Computed values

Within SCAN, Hf at the Zr position in rock-salt zirconium nitride in Fm3̄m (1 out of 16) is found to have a mean density of states in a window of roughly ±0.4 eV centred on EF of 0.300 states/eV per atom. ordered W₀.₅Mo₀.₅S₂ in Cmmm was studied in revTPSS, where its mean density of states in a window of roughly ±0.4 eV centred on EF equals 0.596 states/eV per atom.